{"formula": "a-GaZnO (Ga:Zn = 1:2)", "case": "O atom (neighbours Ga at 1.83 Å (which has 4 O), Ga at 1.84 Å (4 O), Zn at 2.13 Å (4 O); 3.5 Å from the defect) at an O vacancy (charge +2; the missing O was bonded to 1 Ga and 2 Zn; nearest metals Ga at 1.9 Å, Zn at 2.6 Å, Zn at 3.0 Å, Ga at 3.0 Å and Zn at 3.6 Å), 1 eV broadening, energy scale calibrated to ZnO's measured peak", "xc": "LAK with a full core hole on r2SCAN geometries", "remark": "such values missed their lab check; a learned potential made the glass", "onset of the O K-edge absorption (where the cross-section reaches 0.25 Mb) [eV]": 532.11, "centroid of the O K-edge absorption (over 528 to 548 eV) [eV]": 538.50, "peak energy of the O K-edge absorption (1st of 4 peaks) [eV]": 534.1, "peak energy of the O K-edge absorption (2nd of 4 peaks) [eV]": 535.8, "peak energy of the O K-edge absorption (3rd of 4 peaks) [eV]": 540.0, "peak energy of the O K-edge absorption (4th of 4 peaks) [eV]": 541.5}
{"formula": "a-In–Ga–Zn–O with cation ratio In:Ga:Zn = 2:3:1", "case": "O atom (neighbours In at 2.05 Å (which has 5 O), In at 2.08 Å (6 O), In at 2.13 Å (6 O)), defect-free, quenched sample 5, 1 eV broadening, energy scale calibrated to ZnO's measured peak", "xc": "LAK with a full core hole on r2SCAN geometries", "remark": "such values missed their lab check; a learned potential made the glass", "onset of the O K-edge absorption (where the cross-section reaches 0.25 Mb) [eV]": 531.15, "centroid of the O K-edge absorption (over 528 to 548 eV) [eV]": 538.28, "peak energy of the O K-edge absorption (1st of 3 peaks) [eV]": 532.7, "peak energy of the O K-edge absorption (2nd of 3 peaks) [eV]": 537.1, "peak energy of the O K-edge absorption (3rd of 3 peaks) [eV]": 542.6}
{"formula": "a-In–Ga–Zn–O with cation ratio In:Ga:Zn = 1:3:6", "case": "O atom (neighbours Ga at 1.92 Å (which has 4 O), Ga at 2.00 Å (4 O), Zn at 2.06 Å (4 O), Zn at 2.26 Å (4 O); 2.39 Å from the defect) at an O vacancy (charge +2; the missing O was bonded to 1 Ga and 3 Zn; nearest metals Ga at 2.0 Å, Zn at 2.1 Å, Zn at 2.7 Å, Zn at 2.8 Å and Ga at 3.4 Å), 1 eV broadening, energy scale calibrated to ZnO's measured peak", "xc": "LAK with a full core hole on r2SCAN geometries", "remark": "such values missed their lab check; a learned potential made the glass", "onset of the O K-edge absorption (where the cross-section reaches 0.25 Mb) [eV]": 532.43, "centroid of the O K-edge absorption (over 528 to 548 eV) [eV]": 538.23, "peak energy of the O K-edge absorption (1st of 2 peaks) [eV]": 534.9, "peak energy of the O K-edge absorption (2nd of 2 peaks) [eV]": 545.4}
{"formula": "amorphous Ga-Zn oxide (Ga:Zn = 1:5)", "case": "O atom (of a hydroxyl; neighbours Zn at 1.97 Å (which has 4 O), Zn at 1.98 Å (4 O), Zn at 2.46 Å (5 O); H at 0.971 Å; 0.97 Å from the defect) at interstitial H (charge +1; as a hydroxyl; nearest metals Zn at 2.3 Å, Zn at 2.3 Å, Zn at 2.5 Å, Zn at 2.6 Å and Zn at 2.6 Å), 1 eV broadening, energy scale calibrated to ZnO's measured peak", "xc": "r2SCAN with half a core hole", "remark": "such values missed their lab check; a learned potential made the glass", "onset of the O K-edge absorption (where the cross-section reaches 0.25 Mb) [eV]": 533.62, "centroid of the O K-edge absorption (over 528 to 548 eV) [eV]": 540.13, "peak energy of the O K-edge absorption (the only peak) [eV]": 538.8}
{"formula": "a-InGaO (In:Ga = 1:2)", "case": "O atom (neighbours Ga at 1.81 Å (which has 5 O), Ga at 1.87 Å (5 O), In at 2.05 Å (7 O)), defect-free, quenched sample 1, 1 eV broadening, energy scale calibrated to ZnO's measured peak", "xc": "LAK with a full core hole on r2SCAN geometries", "remark": "such values missed their lab check; a learned potential made the glass", "onset of the O K-edge absorption (where the cross-section reaches 0.25 Mb) [eV]": 532.48, "centroid of the O K-edge absorption (over 528 to 548 eV) [eV]": 539.09, "peak energy of the O K-edge absorption (1st of 3 peaks) [eV]": 534.7, "peak energy of the O K-edge absorption (2nd of 3 peaks) [eV]": 538.7, "peak energy of the O K-edge absorption (3rd of 3 peaks) [eV]": 540.8}
{"formula": "amorphous InGaZnO4 with a low mass density of 5.24 g cm⁻³", "case": "O atom (of a hydroxyl; neighbours Ga at 1.86 Å (which has 4 O), Zn at 1.92 Å (4 O); H at 0.982 Å; 0.98 Å from the defect) at interstitial H (charge +1; as a hydroxyl; nearest metals Ga at 2.4 Å, Zn at 2.4 Å, In at 3.1 Å, Ga at 3.3 Å and Ga at 3.3 Å), 1 eV broadening, energy scale calibrated to ZnO's measured peak", "xc": "r2SCAN with half a core hole", "remark": "such values missed their lab check; a learned potential made the glass", "onset of the O K-edge absorption (where the cross-section reaches 0.25 Mb) [eV]": 534.64, "centroid of the O K-edge absorption (over 528 to 548 eV) [eV]": 540.25, "peak energy of the O K-edge absorption (1st of 2 peaks) [eV]": 539.2, "peak energy of the O K-edge absorption (2nd of 2 peaks) [eV]": 545.9}
{"formula": "a-In–Ga–Zn–O with cation ratio In:Ga:Zn = 3:2:1", "case": "O atom (of a hydroxyl; neighbours Ga at 2.05 Å (which has 6 O), In at 2.26 Å (5 O), In at 2.54 Å (5 O); H at 0.984 Å; 0.98 Å from the defect) at interstitial H (charge +1; as a hydroxyl; nearest metals Ga at 2.4 Å, In at 2.6 Å, Zn at 2.6 Å, Ga at 2.8 Å and In at 3.1 Å), 1 eV broadening, energy scale calibrated to ZnO's measured peak", "xc": "r2SCAN with half a core hole", "remark": "such values missed their lab check; a learned potential made the glass", "onset of the O K-edge absorption (where the cross-section reaches 0.25 Mb) [eV]": 532.86, "centroid of the O K-edge absorption (over 528 to 548 eV) [eV]": 539.72, "peak energy of the O K-edge absorption (the only peak) [eV]": 541.0}
{"formula": "a-In–Ga–Zn–O with cation ratio In:Ga:Zn = 2:1:3", "case": "O atom (neighbours Ga at 1.86 Å (which has 4 O), Zn at 1.89 Å (4 O), In at 2.15 Å (6 O)), defect-free, quenched sample 6, 1 eV broadening, energy scale calibrated to ZnO's measured peak", "xc": "r2SCAN with a full core hole", "remark": "such values missed their lab check; a learned potential made the glass", "onset of the O K-edge absorption (where the cross-section reaches 0.25 Mb) [eV]": 532.34, "centroid of the O K-edge absorption (over 528 to 548 eV) [eV]": 538.14, "peak energy of the O K-edge absorption (the only peak) [eV]": 534.7}
{"formula": "a-In–Ga–Zn–O with cation ratio In:Ga:Zn = 1:2:1", "case": "O atom (neighbours In at 2.07 Å (which has 5 O), In at 2.09 Å (6 O), In at 2.12 Å (6 O)), defect-free, quenched sample 6, 1 eV broadening, energy scale calibrated to ZnO's measured peak", "xc": "r2SCAN with a full core hole", "remark": "such values missed their lab check; a learned potential made the glass", "onset of the O K-edge absorption (where the cross-section reaches 0.25 Mb) [eV]": 531.41, "centroid of the O K-edge absorption (over 528 to 548 eV) [eV]": 538.32, "peak energy of the O K-edge absorption (1st of 2 peaks) [eV]": 533.1, "peak energy of the O K-edge absorption (2nd of 2 peaks) [eV]": 538.9}
{"formula": "a-GaZnO (Ga:Zn = 5:1)", "case": "O atom (neighbours Ga at 1.81 Å (which has 4 O), Ga at 1.96 Å (5 O), Ga at 2.00 Å (5 O)), defect-free, quenched sample 6, 1 eV broadening, energy scale calibrated to ZnO's measured peak", "xc": "r2SCAN with a full core hole", "remark": "such values missed their lab check; a learned potential made the glass", "onset of the O K-edge absorption (where the cross-section reaches 0.25 Mb) [eV]": 532.77, "centroid of the O K-edge absorption (over 528 to 548 eV) [eV]": 538.88, "peak energy of the O K-edge absorption (1st of 3 peaks) [eV]": 534.5, "peak energy of the O K-edge absorption (2nd of 3 peaks) [eV]": 540.5, "peak energy of the O K-edge absorption (3rd of 3 peaks) [eV]": 544.3}
{"formula": "a-GaZnO (Ga:Zn = 1:1)", "case": "O atom (neighbours Ga at 1.92 Å (which has 4 O), Ga at 1.92 Å (4 O), Zn at 2.04 Å (5 O), Zn at 2.08 Å (4 O)), defect-free, quenched sample 3, 1 eV broadening, energy scale calibrated to ZnO's measured peak", "xc": "LAK with a full core hole on r2SCAN geometries", "remark": "such values missed their lab check; a learned potential made the glass", "onset of the O K-edge absorption (where the cross-section reaches 0.25 Mb) [eV]": 533.16, "centroid of the O K-edge absorption (over 528 to 548 eV) [eV]": 538.56, "peak energy of the O K-edge absorption (1st of 2 peaks) [eV]": 534.8, "peak energy of the O K-edge absorption (2nd of 2 peaks) [eV]": 537.6}
{"formula": "amorphous In-Zn oxide (In:Zn = 1:5)", "case": "O atom (neighbours Zn at 1.91 Å (which has 4 O), Zn at 1.97 Å (4 O), Zn at 2.02 Å (4 O), In at 2.25 Å (6 O)), defect-free, quenched sample 1, 1 eV broadening, energy scale calibrated to ZnO's measured peak", "xc": "LAK with a full core hole on r2SCAN geometries", "remark": "such values missed their lab check; a learned potential made the glass", "onset of the O K-edge absorption (where the cross-section reaches 0.25 Mb) [eV]": 532.04, "centroid of the O K-edge absorption (over 528 to 548 eV) [eV]": 538.49, "peak energy of the O K-edge absorption (1st of 2 peaks) [eV]": 534.2, "peak energy of the O K-edge absorption (2nd of 2 peaks) [eV]": 539.9}
{"formula": "a-InZnO (In:Zn = 5:1)", "case": "O atom (neighbours Zn at 1.98 Å (which has 4 O), In at 2.14 Å (5 O), In at 2.15 Å (6 O), In at 2.39 Å (5 O)), defect-free, quenched sample 3, 1 eV broadening, energy scale calibrated to ZnO's measured peak", "xc": "LAK with a full core hole on r2SCAN geometries", "remark": "such values missed their lab check; a learned potential made the glass", "onset of the O K-edge absorption (where the cross-section reaches 0.25 Mb) [eV]": 531.22, "centroid of the O K-edge absorption (over 528 to 548 eV) [eV]": 538.36, "peak energy of the O K-edge absorption (1st of 4 peaks) [eV]": 533.2, "peak energy of the O K-edge absorption (2nd of 4 peaks) [eV]": 535.3, "peak energy of the O K-edge absorption (3rd of 4 peaks) [eV]": 538.4, "peak energy of the O K-edge absorption (4th of 4 peaks) [eV]": 543.2}
{"formula": "a-InGaO (In:Ga = 2:1)", "case": "O atom (neighbours Ga at 1.87 Å (which has 4 O), Ga at 1.91 Å (4 O), In at 2.33 Å (6 O), In at 2.37 Å (7 O); 3.96 Å from the defect) at an O vacancy (charge 0; the missing O was bonded to 3 In and 1 Ga; nearest metals In at 2.0 Å, In at 2.1 Å, In at 2.1 Å, Ga at 2.3 Å and Ga at 4.0 Å), 1 eV broadening, energy scale calibrated to ZnO's measured peak", "xc": "LAK with a full core hole on r2SCAN geometries", "remark": "such values missed their lab check; a learned potential made the glass; it may ionize in a larger cell", "onset of the O K-edge absorption (where the cross-section reaches 0.25 Mb) [eV]": 532.24, "centroid of the O K-edge absorption (over 528 to 548 eV) [eV]": 538.78, "peak energy of the O K-edge absorption (1st of 4 peaks) [eV]": 533.8, "peak energy of the O K-edge absorption (2nd of 4 peaks) [eV]": 536.7, "peak energy of the O K-edge absorption (3rd of 4 peaks) [eV]": 541.7, "peak energy of the O K-edge absorption (4th of 4 peaks) [eV]": 546.3}
{"formula": "amorphous In-Zn oxide (In:Zn = 1:1)", "case": "O atom (neighbours Zn at 1.92 Å (which has 4 O), In at 2.16 Å (6 O), In at 2.26 Å (5 O), In at 2.28 Å (6 O)), defect-free, quenched sample 7, 1 eV broadening, energy scale calibrated to ZnO's measured peak", "xc": "r2SCAN with half a core hole", "remark": "such values missed their lab check; a learned potential made the glass", "onset of the O K-edge absorption (where the cross-section reaches 0.25 Mb) [eV]": 531.51, "centroid of the O K-edge absorption (over 528 to 548 eV) [eV]": 538.52, "peak energy of the O K-edge absorption (1st of 3 peaks) [eV]": 533.9, "peak energy of the O K-edge absorption (2nd of 3 peaks) [eV]": 539.6, "peak energy of the O K-edge absorption (3rd of 3 peaks) [eV]": 544.6}
{"formula": "a-GaZnO (Ga:Zn = 2:1)", "case": "O atom (of a hydroxyl; neighbours Ga at 1.89 Å (which has 4 O), Ga at 2.14 Å (5 O); H at 0.979 Å; 0.98 Å from the defect) at interstitial H (charge +1; as a hydroxyl; nearest metals Ga at 2.3 Å, Ga at 2.6 Å, Ga at 2.7 Å, Ga at 3.1 Å and Ga at 3.3 Å), 1 eV broadening, energy scale calibrated to ZnO's measured peak", "xc": "LAK with a full core hole on r2SCAN geometries", "remark": "such values missed their lab check; a learned potential made the glass; includes a lasting rearrangement of the glass", "onset of the O K-edge absorption (where the cross-section reaches 0.25 Mb) [eV]": 533.71, "centroid of the O K-edge absorption (over 528 to 548 eV) [eV]": 539.31, "peak energy of the O K-edge absorption (1st of 2 peaks) [eV]": 536.0, "peak energy of the O K-edge absorption (2nd of 2 peaks) [eV]": 539.5}
{"formula": "a-In–Ga–Zn–O with cation ratio In:Ga:Zn = 3:1:2", "case": "mean spectrum of 8 random O atoms, defect-free, quenched sample 5, 1 eV broadening, energy scale calibrated to ZnO's measured peak", "xc": "LAK with a full core hole on r2SCAN geometries", "remark": "such values missed their lab check; a learned potential made the glass", "onset of the O K-edge absorption (where the cross-section reaches 0.25 Mb) [eV]": 531.63, "centroid of the O K-edge absorption (over 528 to 548 eV) [eV]": 538.46, "peak energy of the O K-edge absorption (the only peak) [eV]": 534.5}
{"formula": "a-InZnO (In:Zn = 1:3)", "case": "O atom (neighbours Zn at 1.94 Å (which has 4 O), Zn at 1.99 Å (4 O), Zn at 2.06 Å (4 O), Zn at 2.07 Å (4 O); 3.94 Å from the defect) at an O vacancy (charge 0; the missing O was bonded to 4 Zn; nearest metals Zn at 1.2 Å, Zn at 1.5 Å, Zn at 2.6 Å, Zn at 3.0 Å and Zn at 3.0 Å), 1 eV broadening, energy scale calibrated to ZnO's measured peak", "xc": "LAK with a full core hole on r2SCAN geometries", "remark": "such values missed their lab check; a learned potential made the glass; it may ionize in a larger cell; includes a lasting rearrangement of the glass", "onset of the O K-edge absorption (where the cross-section reaches 0.25 Mb) [eV]": 531.73, "centroid of the O K-edge absorption (over 528 to 548 eV) [eV]": 538.47, "peak energy of the O K-edge absorption (1st of 3 peaks) [eV]": 534.5, "peak energy of the O K-edge absorption (2nd of 3 peaks) [eV]": 539.0, "peak energy of the O K-edge absorption (3rd of 3 peaks) [eV]": 546.1}
{"formula": "a-InGaO (In:Ga = 1:5)", "case": "O atom (neighbours Ga at 1.93 Å (which has 5 O), Ga at 1.96 Å (4 O), In at 2.10 Å (6 O), In at 2.28 Å (6 O); 3.58 Å from the defect) at an O vacancy (charge +2; the missing O was bonded to 3 Ga; nearest metals Ga at 1.6 Å, Ga at 2.4 Å, Ga at 3.1 Å, In at 3.3 Å and Ga at 3.6 Å), 1 eV broadening, energy scale calibrated to ZnO's measured peak", "xc": "r2SCAN with a full core hole", "remark": "such values missed their lab check; a learned potential made the glass; includes a lasting rearrangement of the glass", "onset of the O K-edge absorption (where the cross-section reaches 0.25 Mb) [eV]": 532.60, "centroid of the O K-edge absorption (over 528 to 548 eV) [eV]": 538.70, "peak energy of the O K-edge absorption (1st of 4 peaks) [eV]": 534.4, "peak energy of the O K-edge absorption (2nd of 4 peaks) [eV]": 536.6, "peak energy of the O K-edge absorption (3rd of 4 peaks) [eV]": 540.4, "peak energy of the O K-edge absorption (4th of 4 peaks) [eV]": 546.6}
{"formula": "amorphous In-Ga oxide (In:Ga = 1:1)", "case": "O atom (neighbours Ga at 1.89 Å (which has 5 O), In at 2.16 Å (6 O), In at 2.20 Å (6 O), In at 2.37 Å (5 O)), defect-free, quenched sample 8, 1 eV broadening, energy scale calibrated to ZnO's measured peak", "xc": "LAK with a full core hole on r2SCAN geometries", "remark": "such values missed their lab check; a learned potential made the glass", "onset of the O K-edge absorption (where the cross-section reaches 0.25 Mb) [eV]": 532.21, "centroid of the O K-edge absorption (over 528 to 548 eV) [eV]": 538.36, "peak energy of the O K-edge absorption (1st of 2 peaks) [eV]": 533.8, "peak energy of the O K-edge absorption (2nd of 2 peaks) [eV]": 539.9}
{"formula": "a-In–Ga–Zn–O with cation ratio In:Ga:Zn = 4:2:3", "case": "O atom (neighbours Ga at 1.82 Å (which has 4 O), Ga at 1.96 Å (5 O), In at 2.09 Å (5 O)), defect-free, quenched sample 5, 1 eV broadening, energy scale calibrated to ZnO's measured peak", "xc": "r2SCAN with a full core hole", "remark": "such values missed their lab check; a learned potential made the glass", "onset of the O K-edge absorption (where the cross-section reaches 0.25 Mb) [eV]": 532.18, "centroid of the O K-edge absorption (over 528 to 548 eV) [eV]": 538.47, "peak energy of the O K-edge absorption (1st of 2 peaks) [eV]": 534.8, "peak energy of the O K-edge absorption (2nd of 2 peaks) [eV]": 538.6}
{"formula": "a-In–Ga–Zn–O with cation ratio In:Ga:Zn = 5:1:3", "case": "O atom (neighbours Zn at 1.90 Å (which has 4 O), Zn at 2.01 Å (4 O), Zn at 2.03 Å (4 O), In at 2.29 Å (5 O); 3.36 Å from the defect) at an O vacancy (charge +2; the missing O was bonded to 2 In and 2 Zn; nearest metals In at 2.1 Å, Zn at 2.4 Å, In at 2.6 Å, Zn at 2.8 Å and Zn at 2.8 Å), 1 eV broadening, energy scale calibrated to ZnO's measured peak", "xc": "r2SCAN with half a core hole", "remark": "such values missed their lab check; a learned potential made the glass; includes a lasting rearrangement of the glass", "onset of the O K-edge absorption (where the cross-section reaches 0.25 Mb) [eV]": 531.54, "centroid of the O K-edge absorption (over 528 to 548 eV) [eV]": 538.73, "peak energy of the O K-edge absorption (1st of 4 peaks) [eV]": 533.7, "peak energy of the O K-edge absorption (2nd of 4 peaks) [eV]": 536.8, "peak energy of the O K-edge absorption (3rd of 4 peaks) [eV]": 542.7, "peak energy of the O K-edge absorption (4th of 4 peaks) [eV]": 546.6}
{"formula": "a-InZnO (In:Zn = 2:1)", "case": "O atom (neighbours In at 2.08 Å (which has 5 O), In at 2.23 Å (6 O), In at 2.24 Å (5 O), In at 2.28 Å (6 O)), defect-free, quenched sample 3, 1 eV broadening, energy scale calibrated to ZnO's measured peak", "xc": "r2SCAN with half a core hole", "remark": "such values missed their lab check; a learned potential made the glass", "onset of the O K-edge absorption (where the cross-section reaches 0.25 Mb) [eV]": 531.13, "centroid of the O K-edge absorption (over 528 to 548 eV) [eV]": 538.51, "peak energy of the O K-edge absorption (1st of 4 peaks) [eV]": 533.1, "peak energy of the O K-edge absorption (2nd of 4 peaks) [eV]": 536.3, "peak energy of the O K-edge absorption (3rd of 4 peaks) [eV]": 540.4, "peak energy of the O K-edge absorption (4th of 4 peaks) [eV]": 544.2}
{"formula": "a-In–Ga–Zn–O with cation ratio In:Ga:Zn = 1:4:1", "case": "mean spectrum of 64 random O atoms, defect-free, 1 eV broadening, energy scale calibrated to ZnO's measured peak", "xc": "r2SCAN with a full core hole", "remark": "such values missed their lab check; a learned potential made the glass", "onset of the O K-edge absorption (where the cross-section reaches 0.25 Mb) [eV]": 532.41, "centroid of the O K-edge absorption (over 528 to 548 eV) [eV]": 538.72, "peak energy of the O K-edge absorption (the only peak) [eV]": 534.8}
{"formula": "a-In–Ga–Zn–O with cation ratio In:Ga:Zn = 3:1:1", "case": "O atom (neighbours Zn at 1.93 Å (which has 4 O), In at 2.08 Å (5 O), In at 2.09 Å (5 O)), defect-free, quenched sample 8, 1 eV broadening, energy scale calibrated to ZnO's measured peak", "xc": "r2SCAN with half a core hole", "remark": "such values missed their lab check; a learned potential made the glass", "onset of the O K-edge absorption (where the cross-section reaches 0.25 Mb) [eV]": 531.14, "centroid of the O K-edge absorption (over 528 to 548 eV) [eV]": 538.63, "peak energy of the O K-edge absorption (1st of 3 peaks) [eV]": 534.0, "peak energy of the O K-edge absorption (2nd of 3 peaks) [eV]": 540.2, "peak energy of the O K-edge absorption (3rd of 3 peaks) [eV]": 545.6}
{"formula": "a-InGaO (In:Ga = 3:1)", "case": "O atom (neighbours In at 2.12 Å (which has 5 O), In at 2.15 Å (5 O), In at 2.21 Å (5 O), In at 2.58 Å (7 O)), defect-free, quenched sample 5, 1 eV broadening, energy scale calibrated to ZnO's measured peak", "xc": "LAK with a full core hole on r2SCAN geometries", "remark": "such values missed their lab check; a learned potential made the glass", "onset of the O K-edge absorption (where the cross-section reaches 0.25 Mb) [eV]": 530.85, "centroid of the O K-edge absorption (over 528 to 548 eV) [eV]": 538.05, "peak energy of the O K-edge absorption (1st of 4 peaks) [eV]": 532.2, "peak energy of the O K-edge absorption (2nd of 4 peaks) [eV]": 536.7, "peak energy of the O K-edge absorption (3rd of 4 peaks) [eV]": 540.5, "peak energy of the O K-edge absorption (4th of 4 peaks) [eV]": 543.8}
{"formula": "amorphous In-Ga-Zn oxide (In:Ga:Zn = 1:1:2)", "case": "O atom (neighbours Ga at 1.82 Å (which has 4 O), Zn at 1.93 Å (4 O), In at 2.04 Å (5 O)), defect-free, quenched sample 5, 1 eV broadening, energy scale calibrated to ZnO's measured peak", "xc": "LAK with a full core hole on r2SCAN geometries", "remark": "such values missed their lab check; a learned potential made the glass", "onset of the O K-edge absorption (where the cross-section reaches 0.25 Mb) [eV]": 531.91, "centroid of the O K-edge absorption (over 528 to 548 eV) [eV]": 538.75, "peak energy of the O K-edge absorption (1st of 3 peaks) [eV]": 533.9, "peak energy of the O K-edge absorption (2nd of 3 peaks) [eV]": 536.8, "peak energy of the O K-edge absorption (3rd of 3 peaks) [eV]": 540.7}
{"formula": "a-In–Ga–Zn–O with cation ratio In:Ga:Zn = 10:1:1", "case": "O atom (neighbours In at 2.01 Å (which has 6 O), In at 2.10 Å (6 O), In at 2.11 Å (6 O)), defect-free, quenched sample 7, 1 eV broadening, energy scale calibrated to ZnO's measured peak", "xc": "LAK with a full core hole on r2SCAN geometries", "remark": "such values missed their lab check; a learned potential made the glass", "onset of the O K-edge absorption (where the cross-section reaches 0.25 Mb) [eV]": 531.08, "centroid of the O K-edge absorption (over 528 to 548 eV) [eV]": 538.72, "peak energy of the O K-edge absorption (1st of 5 peaks) [eV]": 533.0, "peak energy of the O K-edge absorption (2nd of 5 peaks) [eV]": 536.4, "peak energy of the O K-edge absorption (3rd of 5 peaks) [eV]": 539.3, "peak energy of the O K-edge absorption (4th of 5 peaks) [eV]": 542.8}
{"formula": "a-In–Ga–Zn–O with cation ratio In:Ga:Zn = 5:1:6", "case": "hydroxyl's O at interstitial H (charge +1)", "xc": "r2SCAN with half a core hole", "remark": "such values missed their lab check; a learned potential made the glass; some sites aren't minima in HSE06; some sites include a lasting rearrangement of the glass", "onset of the O K-edge absorption (where the cross-section reaches 0.25 Mb, with 1 eV broadening, calibrated to ZnO's measured peak, mean over the 8 sites where it's bonded to 1 In and 2 Zn) [eV]": 533.48, "centroid of the O K-edge absorption (over 528 to 548 eV, with 1 eV broadening, calibrated to ZnO's measured peak, mean over 30 sites) [eV]": 539.87, "centroid of the O K-edge absorption (over 528 to 548 eV, with 1 eV broadening, calibrated to ZnO's measured peak, lowest of 30 sites) [eV]": 539.33, "centroid of the O K-edge absorption (over 528 to 548 eV, with 1 eV broadening, calibrated to ZnO's measured peak, highest of 30 sites) [eV]": 540.36, "scatter (1σ) of the centroid of the O K-edge absorption (over 30 sites) [eV]": 0.25, "centroid of the O K-edge absorption (over 528 to 548 eV, with 1 eV broadening, calibrated to ZnO's measured peak, mean over the 11 sites where it's bonded to 2 In and 1 Zn) [eV]": 539.83}